Relaxed structures from a DFT study of a Ga vacancy near the interface of Al2SiO5 on GaN(0001)

They can include metastable forms and reference structures, such as a clean host or a free molecule. Learned potentials proposed many of the starting structures, and made any amorphous part.

A periodic cell (Al30Ga74H4N75O76Si15, charge +1), relaxed in r2SCAN:
274
Lattice="11.4785 0 0 -0.4415 11.47 0 0.5053 -0.5656 23.5528" pbc="T T T"
N 3.609 0.918 0.039
N 0.491 1.661 0.093
N 2.715 3.959 0.093
N 8.103 5.542 0.079
N 10.303 7.835 0.073
N 7.259 8.604 0.061
N 1.008 10.124 0.069
N 9.403 10.866 0.098
Ga 8.48 0.705 0.544
Ga 5.405 1.492 0.503
Ga 7.595 3.738 0.594
Ga 4.534 4.502 0.575
Ga 1.434 5.293 0.642
Ga 9.894 6.004 0.641
Ga 6.721 6.819 0.638
Ga 3.65 7.524 0.562
Ga 5.867 9.822 0.594
Ga 2.831 10.552 0.627
Ga 2.272 2.188 0.712
Ga 10.731 3 0.713
Ga 0.603 8.319 0.686
Ga 8.963 9.071 0.746
Ga -0.309 11.372 0.753
N 8.496 0.682 2.512
N 5.419 1.439 2.478
N 7.621 3.739 2.544
N 4.532 4.476 2.535
N 3.638 7.553 2.542
N 5.872 9.878 2.547
N 2.316 2.179 2.631
N 10.718 2.98 2.643
N 1.444 5.294 2.591
N 9.847 6.035 2.596
N 6.749 6.805 2.586
N 0.588 8.32 2.62
N 2.78 10.609 2.583
N 8.977 9.091 2.66
N -0.323 11.369 2.669
Ga 6.734 0.187 3.193
Ga 3.671 0.917 3.225
Ga 8.931 2.465 3.212
Ga 5.85 3.217 3.184
Ga 2.77 3.989 3.206
Ga 8.064 5.526 3.214
Ga 4.967 6.263 3.158
Ga 7.182 8.589 3.223
Ga 4.106 9.329 3.203
Ga 0.558 1.691 3.287
Ga 11.168 4.772 3.258
Ga 1.917 7.053 3.267
Ga 10.302 7.81 3.272
Ga 1.029 10.102 3.274
Ga 9.373 10.888 3.263
N 6.747 0.188 5.148
N 5.857 3.21 5.124
N 2.739 3.977 5.146
N 4.966 6.242 5.09
N 3.657 0.917 5.187
N 0.554 1.684 5.228
N 8.943 2.465 5.17
N 11.16 4.77 5.205
N 8.055 5.531 5.176
N 1.928 7.055 5.221
N 10.306 7.823 5.225
N 7.183 8.593 5.168
N 4.112 9.334 5.163
N 1.017 10.103 5.225
N 9.382 10.883 5.209
Ga 8.5 0.688 5.828
Ga 5.416 1.452 5.818
Ga 2.334 2.205 5.836
Ga 10.71 2.978 5.811
Ga 7.597 3.736 5.786
Ga 4.516 4.484 5.819
Ga 1.465 5.265 5.827
Ga 9.82 6.037 5.819
Ga 6.675 6.799 5.754
Ga 3.737 7.523 5.809
Ga 8.946 9.087 5.835
Ga 5.865 9.877 5.801
Ga 11.597 -0.104 5.856
Ga 0.609 8.316 5.875
Ga 2.793 10.596 5.853
N 4.454 4.357 7.669
N 6.562 6.905 7.691
N 11.585 -0.124 7.824
N 8.519 0.696 7.797
N 5.412 1.422 7.777
N 2.282 2.161 7.805
N 10.709 2.988 7.77
N 7.585 3.733 7.753
N 1.448 5.275 7.787
N 9.766 6.044 7.774
N 3.932 7.526 7.753
N 0.68 8.288 7.847
N 8.968 9.084 7.796
N 5.885 9.927 7.752
N 2.79 10.576 7.827
Ga 5.767 3.269 8.336
Ga 7.913 5.566 8.291
Ga 6.742 0.202 8.402
Ga 3.646 0.909 8.398
Ga 0.521 1.679 8.402
Ga 8.944 2.496 8.373
Ga 2.793 3.986 8.368
Ga 11.149 4.782 8.371
Ga 2.11 6.995 8.419
Ga 10.321 7.813 8.386
Ga 7.131 8.607 8.387
Ga 4.188 9.297 8.446
Ga 9.371 10.86 8.447
N 5.248 7.082 8.528
Ga 1.021 10.108 8.478
N 5.784 3.25 10.323
N 11.172 4.788 10.348
N 8.004 5.558 10.252
N 10.327 7.808 10.347
N 7.168 8.586 10.344
N 6.71 0.198 10.393
N 3.613 0.908 10.392
N 0.483 1.698 10.381
N 8.952 2.512 10.357
N 2.735 3.999 10.366
N 2.023 7.055 10.406
N 4.102 9.301 10.412
N 9.313 10.872 10.445
N 0.951 10.154 10.508
Ga 7.563 3.769 10.784
Ga 9.797 6.043 10.844
Ga 5.361 1.455 10.934
Ga 2.266 2.202 10.883
Ga 6.719 6.82 10.89
Ga 8.462 0.739 10.976
Ga 10.707 3.029 10.991
Ga 1.463 5.299 10.97
Ga 0.618 8.299 10.956
Ga 8.937 9.033 11.038
Ga 5.857 9.866 10.981
Ga 11.483 -0.047 11.087
Ga 4.463 4.423 11.074
O 4.955 6.219 11.085
Ga 2.779 10.586 11.069
Ga 3.687 7.61 11.234
H 8.997 8.732 12.54
O 7.437 3.811 12.668
O 9.713 5.645 12.713
O 8.243 1.138 12.848
O 5.359 1.73 12.837
O 2.165 2.098 12.755
O 7.005 6.629 12.793
O 0.954 8.057 12.793
O 5.814 9.73 12.816
O 3.112 10.279 12.83
O 10.999 0.507 12.945
O 11.086 3.244 12.916
O 4.068 4.094 12.924
O 1.296 5.499 12.903
O 3.841 7.319 13.23
Al 6.978 2.256 13.399
Al 11.187 4.937 13.45
Al 8.055 5.309 13.365
Al 0.577 1.858 13.563
Al 3.757 2.105 13.641
Al 2.216 6.737 13.898
Al 5.662 7.132 13.873
Al 9.463 0.415 13.95
O 8.158 10.305 14.028
Si 0.375 8.712 14.173
Si 6.524 9.966 14.208
O 0.957 10.212 14.241
Si 2.595 10.636 14.297
Si 4.21 4.662 14.445
O 10.304 8.451 14.477
O 3.261 0.729 14.59
O 5.488 5.587 14.696
O 6.787 8.38 14.744
Al 8.693 8.861 14.932
O 8.433 5.028 15.016
O 7.098 2.481 15.067
O 4.03 3.163 15.134
O 2.949 5.5 15.124
O 1.136 7.579 15.141
O 11.102 5.319 15.213
O 0.703 1.837 15.261
O 5.926 10.949 15.297
O 9.596 0.884 15.572
O 3.188 9.906 15.616
Si 9.663 4.916 15.988
Al 1.073 0.78 16.539
Al 0.081 6.82 16.516
O 8.791 9.395 16.516
Si 6.62 2.528 16.556
O 10.018 3.45 16.641
O 5.259 1.633 16.805
Al 3.55 2.449 16.814
O 0.684 10.542 16.759
O 1.883 3.525 16.924
Al 6.15 -0.06 16.956
Al 2.834 5.103 17.012
O 9.721 6.229 16.983
O 2.716 0.917 17.246
Al 9.442 1.487 17.162
Al 2.82 10.591 17.195
O 6.719 3.926 17.281
Al 0.233 3.255 17.398
O 1.492 6.21 17.417
O 7.544 1.378 17.451
O 11.245 8.173 17.568
O 3.915 6.627 17.676
O 11.344 1.445 17.814
O 4.075 3.931 17.752
O 6.764 6.829 17.792
O 6.705 10.129 17.933
Si 0.478 9.509 17.987
Si 8.313 9.737 17.981
O 4.383 10.817 18.045
O 2.12 9.148 18.18
Al 8.477 6.732 18.318
O 9.414 -0.206 18.369
Al 2.43 7.387 18.446
Si 5.341 6.906 18.528
Al 5.611 4.105 18.631
O 11.307 4.109 18.859
O 8.59 8.43 18.882
O 9.175 2.492 18.983
O 8.836 5.237 19.239
Al 5.435 10.011 19.235
O 11.376 10.338 19.211
Al 10.86 0.273 19.259
O 4.934 8.304 19.254
Al 7.575 1.725 19.419
Si 9.816 4.003 19.465
O 6.239 2.819 19.64
O 5.395 5.603 19.559
O 2.085 6.967 20.042
O 7.055 0.147 20.059
O 10.727 0.95 20.928
O 10.218 3.682 21.081
O 5.347 10.003 21.08
O 7.84 2.126 21.254
O 1.465 2.565 21.319
O 2.34 4.734 21.309
O 9.389 7.278 21.316
O 6.361 7.512 21.349
O 8.035 9.838 21.323
O 1.782 -0.377 21.351
O 4.666 2.693 21.411
O 2.931 9.018 21.389
Si 6.309 2.981 21.511
O 6.75 4.523 21.489
Al 5.688 5.888 21.532
O 0.266 5.997 21.451
Si 2.441 6.364 21.491
O 4.07 6.68 21.508
O 0.237 8.639 21.461
Si 6.753 10.779 21.503
Al 0.495 4.22 21.596
Al 4.61 8.434 21.588
Al 9.538 2.129 21.69
Al 7.944 8.13 21.722
Al 0.886 0.996 21.796
Al 3.089 3.223 21.8
Si 1.526 9.578 21.848
Si 10.88 7.298 21.865
H 4.05 0.338 22.572
H 8.556 4.995 22.611
H 9.92 10.224 22.631
N 7.202 -0.342 23.259
N 6.37 2.68 23.387
N 2.326 6.518 23.372
N 9.502 1.928 23.519
N 11.694 4.155 23.514
N 5.496 5.712 23.535
N 4.646 8.735 23.522

A periodic cell (Al30Ga74H4N75O76Si15, charge +2, net moment 1 μB), relaxed in r2SCAN:
274
Lattice="11.4785 0 0 -0.4415 11.47 0 0.5053 -0.5656 23.5528" pbc="T T T"
N 3.617 0.924 0.039
N 8.101 5.542 0.045
N 10.327 7.841 0.046
N 1.039 10.138 0.03
N 0.498 1.666 0.054
N 2.722 3.958 0.097
N 9.424 10.871 0.062
N 4.98 6.278 0.361
Ga 8.506 0.729 0.484
Ga 5.419 1.468 0.496
Ga 7.593 3.718 0.529
Ga 10.717 3.003 0.646
Ga 1.453 5.297 0.644
Ga 9.91 6.001 0.605
Ga 6.794 6.844 0.637
Ga 3.609 7.592 0.571
Ga 5.921 9.842 0.559
Ga 2.842 10.581 0.614
Ga 2.266 2.183 0.698
Ga 4.501 4.439 0.665
Ga 0.614 8.342 0.662
Ga 8.975 9.083 0.692
Ga -0.295 11.382 0.71
N 8.503 0.688 2.468
N 5.426 1.433 2.48
N 7.625 3.737 2.502
N 5.887 9.879 2.518
N 2.316 2.188 2.621
N 10.718 2.98 2.591
N 4.526 4.48 2.617
N 1.453 5.296 2.589
N 9.854 6.039 2.558
N 6.766 6.812 2.595
N 3.637 7.576 2.56
N 0.587 8.337 2.591
N 8.978 9.1 2.612
N 2.785 10.621 2.564
N -0.314 11.375 2.628
Ga 6.752 0.186 3.167
Ga 3.673 0.928 3.205
Ga 8.939 2.465 3.167
Ga 5.874 3.208 3.166
Ga 2.753 3.986 3.215
Ga 11.166 4.765 3.215
Ga 8.084 5.51 3.174
Ga 4.975 6.29 3.16
Ga 1.896 7.062 3.239
Ga 10.297 7.817 3.225
Ga 7.196 8.606 3.199
Ga 4.118 9.359 3.18
Ga 1.03 10.117 3.243
Ga 9.381 10.897 3.213
Ga 0.55 1.696 3.251
N 6.744 0.182 5.131
N 8.946 2.461 5.126
N 5.865 3.222 5.12
N 8.076 5.514 5.128
N 4.972 6.294 5.142
N 7.182 8.606 5.145
N 4.101 9.36 5.139
N 3.653 0.933 5.165
N 0.558 1.693 5.197
N 2.751 3.988 5.164
N 11.164 4.759 5.162
N 1.885 7.06 5.18
N 10.287 7.828 5.175
N 1.012 10.119 5.19
N 9.387 10.889 5.162
Ga 4.533 4.505 5.72
Ga 6.742 6.804 5.71
Ga 11.594 -0.092 5.828
Ga 8.507 0.688 5.789
Ga 5.416 1.451 5.78
Ga 2.327 2.205 5.816
Ga 10.707 2.975 5.785
Ga 7.623 3.73 5.762
Ga 1.446 5.273 5.802
Ga 9.839 6.036 5.772
Ga 3.666 7.572 5.757
Ga 0.573 8.342 5.83
Ga 8.949 9.103 5.791
Ga 5.854 9.872 5.789
Ga 2.777 10.62 5.824
N 4.459 4.293 7.645
N 6.95 6.875 7.628
N 8.51 0.686 7.742
N 5.397 1.456 7.732
N 10.707 2.974 7.738
N 7.619 3.725 7.72
N 9.851 6.036 7.718
N 3.498 7.725 7.674
N 8.947 9.101 7.747
N 5.837 9.879 7.748
N 11.581 -0.1 7.793
N 2.31 2.201 7.787
N 1.439 5.279 7.753
N 0.573 8.358 7.788
N 2.757 10.622 7.793
Ga 8.091 5.493 8.326
Ga 6.738 0.202 8.36
Ga 3.651 0.931 8.419
Ga 0.525 1.689 8.4
Ga 8.954 2.463 8.381
Ga 5.869 3.228 8.388
Ga 2.719 4.004 8.422
Ga 11.158 4.749 8.368
Ga 1.865 7.041 8.431
Ga 10.276 7.822 8.372
Ga 7.169 8.635 8.393
Ga 9.365 10.876 8.429
Ga 4.1 9.37 8.468
Ga 0.998 10.137 8.482
N 8.072 5.539 10.239
N 6.716 0.221 10.283
N 8.944 2.49 10.341
N 5.814 3.26 10.317
N 11.166 4.752 10.314
N 10.295 7.81 10.306
N 7.144 8.583 10.319
N 3.638 0.92 10.384
N 0.496 1.686 10.36
N 2.729 4.003 10.372
N 1.884 7.06 10.353
N 4.071 9.313 10.405
N 9.308 10.86 10.399
N 0.974 10.168 10.495
N 4.925 6.266 10.693
Ga 2.275 2.194 10.894
Ga 7.595 3.787 10.871
Ga 9.834 6.036 10.866
Ga 6.757 6.793 10.882
Ga 5.843 9.891 10.944
Ga 8.445 0.713 10.979
Ga 5.404 1.453 10.952
Ga 10.695 3.001 10.983
Ga 1.424 5.299 10.983
Ga 0.557 8.33 10.972
Ga 8.92 9.032 11.021
Ga 11.478 -0.069 11.059
Ga 4.481 4.446 11.079
Ga 2.8 10.609 11.125
Ga 3.579 7.584 11.181
H 9.05 8.713 12.507
O 7.538 3.827 12.711
O 9.772 5.659 12.704
O 6.832 6.423 12.676
O 5.972 10.366 12.651
O 8.342 1.074 12.845
O 5.443 1.81 12.805
O 2.218 2.06 12.751
O 0.876 8.178 12.789
O 11.059 0.352 12.904
O 11.09 3.143 12.881
O 4.116 4.13 12.919
O 1.16 5.457 12.866
O 3.268 10.447 12.89
O 3.51 7.147 12.954
Al 7.103 2.25 13.422
Al 0.592 1.753 13.51
Al 11.122 4.815 13.49
Al 8.17 5.428 13.51
Al 3.849 2.223 13.607
Al 2.093 6.665 13.823
Al 9.484 0.156 13.909
Si 6.412 10.067 14.138
O 8.097 10.074 14.053
Si 0.493 8.832 14.223
Al 6.321 7.036 14.291
Si 4.233 4.748 14.443
O 1.287 10.219 14.445
Si 2.829 10.795 14.386
O 8.101 7.026 14.615
O 5.893 8.634 14.644
O 10.443 8.917 14.558
O 3.447 0.893 14.672
O 5.51 5.594 14.828
O 8.699 4.461 14.875
Al 8.784 8.626 14.905
O 7.112 2.328 15.097
O 4.063 3.24 15.136
O 2.884 5.479 15.066
O 1.096 7.545 15.118
O 6.445 -0.311 15.224
O 0.742 1.674 15.179
O 11.165 5.213 15.261
O 9.701 0.696 15.503
O 3.496 10.258 15.843
Si 9.729 4.719 16.011
Al 11.519 6.732 16.466
O 8.502 9.154 16.493
Al 0.961 0.75 16.558
Si 6.632 2.406 16.577
Al 5.519 -0.342 16.667
Al 3.511 2.36 16.703
O 10.056 3.325 16.819
O 5.246 1.514 16.856
O 1.72 3.465 16.872
Al 2.698 5.004 16.901
O 9.672 6.084 16.934
O 0.668 10.508 16.882
Al 9.435 1.343 17.034
O 6.525 3.882 17.163
O 2.598 0.927 17.278
O 1.424 6.153 17.422
Al 2.562 10.599 17.374
O 3.853 6.573 17.471
O 6.732 6.816 17.526
O 11.078 8.094 17.485
O 7.732 1.645 17.589
Al 11.674 3.208 17.64
O 3.895 3.842 17.735
O 11.265 1.371 17.881
Si 8.096 9.697 17.908
O 6.499 10.192 17.895
Si 0.324 9.38 18.017
O 9.352 -0.305 18.237
Al 8.425 6.755 18.166
Si 5.298 6.889 18.211
O 1.971 9.017 18.191
O 4.117 10.775 18.21
Al 2.433 7.299 18.39
Al 5.456 4.015 18.502
O 8.366 8.417 18.897
O 11.32 4.184 19.035
O 4.874 8.189 19.083
Al 5.277 9.886 19.138
Al 10.717 0.148 19.273
O 8.788 5.34 19.27
O 5.373 5.61 19.3
O 11.209 10.184 19.251
O 9.224 2.603 19.424
Al 7.564 1.922 19.454
Si 9.805 4.157 19.62
O 6.147 2.936 19.681
O 2.239 6.932 20.019
O 7.406 0.355 20.233
O 10.694 0.94 20.906
O 5.477 10.007 20.937
Al 5.608 6.019 20.998
O 10.224 3.887 21.244
O 1.764 -0.358 21.292
O 1.443 2.579 21.312
O 2.436 4.708 21.319
O 9.482 7.24 21.277
O 6.395 7.533 21.252
O 3.008 9.114 21.339
O 7.729 2.478 21.376
O 0.323 8.632 21.427
O 8.139 9.816 21.351
Al 9.475 2.229 21.521
O 4.601 2.403 21.456
O 0.457 6.053 21.477
Si 2.44 6.338 21.497
Si 6.875 10.791 21.457
Si 6.15 2.994 21.585
Al 0.539 4.23 21.593
O 4.111 6.712 21.594
Al 8.013 8.103 21.616
Al 4.646 8.502 21.63
Al 0.843 1.001 21.747
O 6.172 4.611 21.718
Al 3.098 3.159 21.801
Si 10.961 7.311 21.848
Si 1.576 9.616 21.805
H 4.076 0.386 22.571
H 8.606 5.013 22.578
H 9.926 10.236 22.595
N 7.225 -0.358 23.236
N 9.5 1.941 23.416
N 2.352 6.53 23.387
N 6.312 2.684 23.463
N 11.732 4.175 23.515
N 7.784 8.023 23.542
N 4.679 8.769 23.52

A periodic cell (Al30Ga74H4N75O76Si15, net moment 3 μB), relaxed in r2SCAN:
274
Lattice="11.4785 0 0 -0.4415 11.47 0 0.5053 -0.5656 23.5528" pbc="T T T"
N 3.593 0.924 0.024
N 7.244 8.609 0.034
N 1.001 10.136 0.034
N 0.475 1.663 0.057
N 2.701 3.963 0.079
N 8.082 5.553 0.069
N 10.288 7.847 0.056
N 9.389 10.873 0.072
Ga 8.464 0.724 0.497
Ga 5.389 1.495 0.494
Ga 7.577 3.734 0.543
Ga 3.643 7.535 0.532
Ga 10.693 3.003 0.646
Ga 4.513 4.516 0.574
Ga 1.422 5.294 0.624
Ga 9.884 6.005 0.604
Ga 6.703 6.828 0.614
Ga 5.854 9.834 0.555
Ga 2.824 10.555 0.587
Ga 2.25 2.192 0.686
Ga 0.59 8.332 0.651
Ga 8.943 9.082 0.715
Ga -0.324 11.379 0.716
N 8.478 0.688 2.478
N 5.403 1.446 2.474
N 7.606 3.739 2.506
N 4.516 4.498 2.543
N 3.622 7.563 2.525
N 5.854 9.884 2.518
N 2.764 10.62 2.549
N 2.3 2.192 2.61
N 10.698 2.979 2.591
N 1.433 5.294 2.573
N 9.836 6.039 2.562
N 6.732 6.812 2.571
N 0.569 8.334 2.584
N 8.957 9.101 2.631
N -0.337 11.378 2.633
Ga 6.721 0.189 3.166
Ga 3.652 0.925 3.196
Ga 0.537 1.701 3.25
Ga 8.918 2.468 3.17
Ga 5.84 3.23 3.155
Ga 2.757 3.998 3.189
Ga 11.15 4.767 3.212
Ga 8.055 5.524 3.168
Ga 4.953 6.289 3.153
Ga 1.89 7.061 3.225
Ga 10.282 7.816 3.229
Ga 7.164 8.598 3.191
Ga 4.088 9.342 3.168
Ga 1.013 10.114 3.236
Ga 9.359 10.898 3.222
N 6.727 0.188 5.129
N 8.933 2.463 5.128
N 5.843 3.235 5.111
N 2.748 3.994 5.144
N 8.058 5.519 5.122
N 4.956 6.293 5.113
N 7.163 8.603 5.139
N 4.083 9.354 5.129
N 3.64 0.933 5.156
N 0.549 1.696 5.196
N 11.151 4.759 5.159
N 1.876 7.059 5.168
N 10.276 7.828 5.177
N 0.999 10.118 5.185
N 9.374 10.891 5.168
Ga 6.711 6.8 5.735
Ga 11.584 -0.091 5.827
Ga 8.491 0.69 5.79
Ga 5.4 1.465 5.778
Ga 2.322 2.217 5.813
Ga 10.695 2.977 5.785
Ga 7.604 3.737 5.758
Ga 4.521 4.525 5.764
Ga 1.441 5.272 5.793
Ga 9.821 6.035 5.773
Ga 3.661 7.56 5.779
Ga 0.568 8.337 5.829
Ga 8.93 9.099 5.79
Ga 5.836 9.87 5.781
Ga 2.769 10.617 5.82
N 6.891 6.854 7.636
N 8.505 0.688 7.742
N 5.394 1.469 7.729
N 10.702 2.974 7.738
N 7.613 3.725 7.716
N 4.475 4.382 7.669
N 1.434 5.273 7.745
N 9.843 6.03 7.718
N 3.537 7.677 7.68
N 8.939 9.103 7.746
N 5.832 9.882 7.739
N 11.576 -0.097 7.794
N 2.306 2.209 7.785
N 0.57 8.352 7.786
N 2.758 10.623 7.788
Ga 6.725 0.204 8.344
Ga 8.059 5.511 8.309
Ga 3.649 0.934 8.406
Ga 0.528 1.695 8.393
Ga 8.944 2.47 8.373
Ga 5.839 3.27 8.372
Ga 2.757 4.026 8.404
Ga 11.158 4.753 8.361
Ga 1.899 7.037 8.408
Ga 10.271 7.82 8.358
Ga 7.149 8.603 8.364
Ga 4.094 9.331 8.441
Ga 9.358 10.871 8.423
Ga 1 10.134 8.467
N 8.078 5.539 10.232
N 6.714 0.223 10.27
N 8.947 2.491 10.338
N 5.816 3.26 10.317
N 11.171 4.753 10.316
N 1.888 7.055 10.34
N 10.297 7.811 10.297
N 7.144 8.577 10.299
N 3.639 0.918 10.382
N 0.498 1.689 10.36
N 2.733 4.001 10.372
N 4.069 9.307 10.389
N 9.31 10.859 10.405
N 0.978 10.171 10.488
N 4.928 6.26 10.666
Ga 5.405 1.458 10.939
Ga 2.28 2.197 10.887
Ga 7.596 3.792 10.859
Ga 9.835 6.038 10.856
Ga 6.748 6.786 10.865
Ga 0.565 8.326 10.944
Ga 5.844 9.884 10.906
Ga 8.441 0.714 10.965
Ga 10.698 3.004 10.981
Ga 1.433 5.299 10.977
Ga 8.912 9.022 11.006
Ga 11.486 -0.066 11.051
Ga 4.485 4.454 11.07
Ga 2.81 10.601 11.116
Ga 3.591 7.57 11.156
H 9.026 8.668 12.487
O 6.005 10.351 12.615
O 7.56 3.836 12.707
O 9.794 5.674 12.704
O 6.868 6.436 12.67
O 8.345 1.087 12.836
O 5.449 1.815 12.8
O 2.228 2.077 12.751
O 0.916 8.182 12.754
O 11.082 0.368 12.908
O 11.098 3.154 12.889
O 4.133 4.138 12.941
O 1.19 5.448 12.881
O 3.543 7.138 12.944
O 3.299 10.428 12.883
Al 7.105 2.261 13.412
Al 0.61 1.772 13.519
Al 11.137 4.828 13.497
Al 8.192 5.431 13.509
Al 3.858 2.23 13.614
Al 2.149 6.64 13.831
Al 9.5 0.181 13.889
O 8.132 10.092 14.02
Si 6.446 10.081 14.103
Si 0.537 8.819 14.188
Al 6.347 7.046 14.277
O 1.327 10.2 14.444
Si 2.867 10.784 14.38
Si 4.276 4.745 14.469
O 10.483 8.893 14.501
O 3.455 0.882 14.65
O 8.122 7.031 14.629
O 5.938 8.651 14.632
O 5.564 5.591 14.828
O 8.757 4.473 14.877
Al 8.824 8.633 14.861
O 7.099 2.405 15.082
O 2.954 5.503 15.123
O 1.142 7.539 15.09
O 6.468 -0.276 15.164
O 0.783 1.73 15.194
O 4.089 3.237 15.158
O 11.194 5.242 15.274
O 9.723 0.754 15.469
O 3.548 10.268 15.846
Si 9.761 4.752 16.035
Al 0.088 6.754 16.446
O 8.613 9.23 16.432
Al 1.058 0.822 16.575
Si 6.666 2.441 16.578
Al 5.606 -0.373 16.654
Al 3.623 2.401 16.772
O 5.302 1.521 16.851
O 10.103 3.365 16.859
O 0.751 10.576 16.877
Al 9.489 1.374 17.013
O 1.772 3.511 16.981
Al 2.777 5.046 16.989
O 9.691 6.111 16.96
O 6.601 3.897 17.218
O 2.682 0.976 17.308
O 1.458 6.185 17.428
O 11.147 8.148 17.416
Al 2.65 10.635 17.393
O 7.771 1.609 17.523
Al 11.712 3.241 17.709
O 3.887 6.613 17.697
O 6.706 6.789 17.729
O 4.005 3.888 17.768
Si 8.136 9.706 17.843
O 6.524 10.136 17.762
O 11.306 1.39 17.885
Si 0.381 9.425 17.978
O 9.359 -0.276 18.239
Al 8.426 6.739 18.231
O 2.017 9.059 18.198
O 4.202 10.808 18.218
Si 5.318 6.904 18.524
Al 2.409 7.331 18.454
Al 5.565 4.086 18.6
O 8.431 8.448 18.836
O 11.313 4.108 19.162
Al 5.435 10.07 19.221
O 11.236 10.198 19.216
Al 10.744 0.153 19.257
O 8.818 5.309 19.272
O 4.961 8.309 19.278
Al 7.542 1.725 19.382
O 9.166 2.54 19.433
O 6.205 2.817 19.636
O 5.386 5.59 19.551
Si 9.755 4.088 19.66
O 7.086 0.08 19.961
O 2.067 6.961 20.056
O 10.683 0.901 20.907
O 5.354 10.024 21.083
O 1.748 -0.373 21.294
O 7.671 1.97 21.338
O 1.419 2.564 21.298
O 10.117 3.808 21.288
O 2.332 4.723 21.302
O 9.393 7.303 21.29
O 6.361 7.495 21.338
O 8.047 9.861 21.336
O 4.614 2.609 21.409
O 0.24 8.643 21.445
O 2.934 9.045 21.354
Al 9.439 2.137 21.544
Si 6.245 2.931 21.511
O 6.704 4.474 21.495
Al 5.678 5.873 21.503
O 0.275 6.016 21.462
Si 2.429 6.35 21.495
O 4.059 6.678 21.498
Al 4.613 8.435 21.523
Si 6.759 10.805 21.476
Al 0.462 4.229 21.562
Al 7.937 8.142 21.684
Al 0.835 0.988 21.755
Al 3.053 3.201 21.787
Si 1.525 9.59 21.81
Si 10.877 7.313 21.851
H 4.049 0.36 22.556
H 8.551 5 22.602
H 9.899 10.232 22.606
N 7.184 -0.34 23.249
N 9.473 1.931 23.433
N 6.32 2.69 23.412
N 2.319 6.521 23.364
N 11.697 4.166 23.506
N 5.481 5.716 23.523
N 4.635 8.738 23.488
